Simulation summary

According to r2SCAN, CaPt3Sn2 (P6/mmm) has an absorption cross section per particle volume (C_abs/V) for a small sphere immersed in water, 400 to 700 nm of 22 μm²/μm³ and an absorption cross section per particle volume (C_abs/V) for a small sphere immersed in water, 700 to 1350 nm of 5.3 μm²/μm³.

According to r2SCAN, Ge3NiY2 (Pmm2) has an absorption cross section per particle volume (C_abs/V) for a small sphere immersed in water, 400 to 700 nm of 15 μm²/μm³ and an absorption cross section per particle volume (C_abs/V) for a small sphere immersed in water, 700 to 1350 nm of 4.9 μm²/μm³.

At the r2SCAN level, Ag3GaSr2Zn4 (P-4m2) shows an absorption cross section per particle volume (C_abs/V) for a small sphere immersed in water, 400 to 700 nm of 22 μm²/μm³ and an absorption cross section per particle volume (C_abs/V) for a small sphere immersed in water, 700 to 1350 nm of 3.5 μm²/μm³.

At the r2SCAN level, CaCu2SiZn (Imm2) shows an absorption cross section per particle volume (C_abs/V) for a small sphere immersed in water, 400 to 700 nm of 18 μm²/μm³ and an absorption cross section per particle volume (C_abs/V) for a small sphere immersed in water, 700 to 1350 nm of 5.6 μm²/μm³.

At the r2SCAN level, B2CU (R-3m) shows an absorption cross section per particle volume (C_abs/V) for a small sphere immersed in water, 400 to 700 nm of 15 μm²/μm³ and an absorption cross section per particle volume (C_abs/V) for a small sphere immersed in water, 700 to 1350 nm of 5.4 μm²/μm³.

According to r²SCAN+rVV10, Ba4PSb (P4/mmm) has an absorption cross section per particle volume (C_abs/V) for a small sphere immersed in water, 400 to 700 nm of 9.5 μm²/μm³ and an absorption cross section per particle volume (C_abs/V) for a small sphere immersed in water, 700 to 1350 nm of 5.4 μm²/μm³.

At the r2SCAN level, GeLi2Zn (P63/mmc) shows an absorption cross section per particle volume (C_abs/V) for a small sphere immersed in water, 400 to 700 nm of 5.3 μm²/μm³ and an absorption cross section per particle volume (C_abs/V) for a small sphere immersed in water, 700 to 1350 nm of 1.4 μm²/μm³.

According to r2SCAN, In3K2Mg5 (I4/mmm) has an absorption cross section per particle volume (C_abs/V) for a small sphere immersed in water, 400 to 700 nm of 11 μm²/μm³ and an absorption cross section per particle volume (C_abs/V) for a small sphere immersed in water, 700 to 1350 nm of 4.4 μm²/μm³.

At the r²SCAN+rVV10 level, InS2Y4 (Cmcm) shows an absorption cross section per particle volume (C_abs/V) for a small sphere immersed in water, 400 to 700 nm of 22 μm²/μm³ and an absorption cross section per particle volume (C_abs/V) for a small sphere immersed in water, 700 to 1350 nm of 8.4 μm²/μm³.

At the r2SCAN level, Cu3Si (P63/mmc) shows an absorption cross section per particle volume (C_abs/V) for a small sphere immersed in water, 400 to 700 nm of 15 μm²/μm³ and an absorption cross section per particle volume (C_abs/V) for a small sphere immersed in water, 700 to 1350 nm of 8.2 μm²/μm³.

At the r2SCAN level, Al4Ni2ScZr (Amm2) shows an absorption cross section per particle volume (C_abs/V) for a small sphere immersed in water, 400 to 700 nm of 16 μm²/μm³ and an absorption cross section per particle volume (C_abs/V) for a small sphere immersed in water, 700 to 1350 nm of 4.1 μm²/μm³.

At the r2SCAN level, PdSn2 (I41/acd) shows an absorption cross section per particle volume (C_abs/V) for a small sphere immersed in water, 400 to 700 nm of 11 μm²/μm³ and an absorption cross section per particle volume (C_abs/V) for a small sphere immersed in water, 700 to 1350 nm of 4.1 μm²/μm³.

According to r2SCAN, Pd7Cu4Ga (P-3m1) has an absorption cross section per particle volume (C_abs/V) for a small sphere immersed in water, 400 to 700 nm of 21 μm²/μm³ and an absorption cross section per particle volume (C_abs/V) for a small sphere immersed in water, 700 to 1350 nm of 4.6 μm²/μm³.

According to r2SCAN, Sc2PdAl (P4/mmm) has an absorption cross section per particle volume (C_abs/V) for a small sphere immersed in water, 400 to 700 nm of 21 μm²/μm³ and an absorption cross section per particle volume (C_abs/V) for a small sphere immersed in water, 700 to 1350 nm of 7.3 μm²/μm³.

According to r2SCAN, AgBa2Cu (Amm2) has an absorption cross section per particle volume (C_abs/V) for a small sphere immersed in water, 400 to 700 nm of 35 μm²/μm³ and an absorption cross section per particle volume (C_abs/V) for a small sphere immersed in water, 700 to 1350 nm of 7.3 μm²/μm³.

At the r2SCAN level, CaScZn10 (Pmmm) shows an absorption cross section per particle volume (C_abs/V) for a small sphere immersed in water, 400 to 700 nm of 11 μm²/μm³ and an absorption cross section per particle volume (C_abs/V) for a small sphere immersed in water, 700 to 1350 nm of 6.6 μm²/μm³.